Computed values

According to r2SCAN+U, Tl2MoF5 (space group Pnma) has a density of 7.05 g/cm³ and an energy above competing phases of -20 meV/atom.
According to HSE, Rb24Pb7MnF48 (space group P-1) has a theoretical band gap of 1.41 eV.